DFT results

- Ti6VMnC8 (space group P2/m): r2SCAN volume 10 Å³ per atom
- Na2Ca11Mg21Ga2O36 (space group P3m1, trigonal): PBE0 net moment 0.0 μB per atom
- CuZn23Mo7TcN32 (space group P1, triclinic): r²SCANh calculated band gap 1.6 eV
- Cu3O4 (space group C2/m), (130) surface: r²SCAN+U+rVV10 surface energy 0.6 J/m²
- LuTa4Re3Os2 (space group R-3m, rhombohedral): r2SCAN net moment 0.0 μB per atom
- MgBeSn2P4 (space group I-4, tetragonal), (101) surface: r2SCAN surface energy 0.8 J/m²
- MnFe3N4 (space group P-4m2), (101) surface: r2SCAN surface energy 1.5 J/m²
- IrPtSn4 (space group P4/mmm, tetragonal): r2SCAN net moment 0.0 μB per atom
- Ti2Ru4SnSi (space group I4_1/amd, tetragonal), (110) surface: r²SCAN+rVV10 work function 4.5 eV
- Na4TiTeSe3 (space group Pnma, orthorhombic), (100) surface: r²SCAN+rVV10 ionization potential 4.5 eV
- La3CSb (space group Pnma, orthorhombic), (011) surface: r2SCAN surface energy 0.8 J/m²
- Ba4AuAsS3 (space group P6_3/mmc, hexagonal): r2SCAN energy of formation -2.0 eV per atom
- CsSc12Si2Te12 (space group P2_1/m, monoclinic): r²SCAN+rVV10 surface energy of the lowest termination of the easiest face 0.27 J/m², work function of the lowest termination of the easiest face 1.15 eV
- Cs2Cu2HgSeS2 (space group Cmcm, orthorhombic): a learned potential, on slabs that it relaxed and DFT didn't mean surface energy of the equilibrium shape, from slabs that a learned potential relaxed and DFT didn't 0.21 J/m², share of the equilibrium shape on its main form of face, from slabs that a learned potential relaxed and DFT didn't 35 %, flatness of the equilibrium shape, from slabs that a learned potential relaxed and DFT didn't 1.02, elongation of the equilibrium shape, from slabs that a learned potential relaxed and DFT didn't 1.29, sphericity of the equilibrium shape, from slabs that a learned potential relaxed and DFT didn't 0.92
- GaAl7Sb8 (space group P3m1, trigonal), (10-10) surface: r2SCAN surface energy 0.5 J/m²
- AgCuMgSiTe4 (space group Pc), carriers: holes: HSE06 with spin-orbit coupling where it matters, averaged at 300 K, over all directions mean hole mass in HSE06 0.53 mₑ
- In3Al7Sb10 (space group C222, orthorhombic), (041) surface: r²SCAN+rVV10 surface energy 0.8 J/m²
- Ga2AlN3 (space group Imm2, orthorhombic): r2SCAN density 5.22 g/cm³, energy above competing phases 13 meV/atom, cohesive energy 4.91 eV/atom
- BaCu5Si3 (space group Cmcm, orthorhombic): r2SCAN bulk modulus 102 GPa
- Sn3Sb4 (space group R-3m, rhombohedral): r²SCAN+rVV10 density 6.85 g/cm³, energy above competing phases 19 meV/atom, cohesive energy 3.08 eV/atom, states at Fermi level 0.33 per eV per atom
- PbLa3Sb4Se4S8 (space group Pm, monoclinic), (10-1) surface: r²SCAN+rVV10 surface energy 0.4 J/m²
- Sc4Sb3Te (space group Cmmm, orthorhombic), H_i center: r²SCAN+rVV10 binding energy of one added H atom -0.77 eV, volume that one added H atom takes up 4.4 Å³, change of the cell's net moment with one H atom added 0.00 μB
- CsRbZn8Sb2Te6O32 (space group P-1, triclinic): r2SCAN energy above competing phases 65 meV/atom
- Zn2TeS (space group Cm, monoclinic), (11-3) surface: r2SCAN surface energy 0.4 J/m²